According to PBE0-D3(BJ), gaseous Ni(acnac)2 (acnac: 4-methylamino-3-penten-2-onato) (remark: a ground state's spin is unsure) has an energy of the singlet relative to the triplet of 11.5 kJ/mol.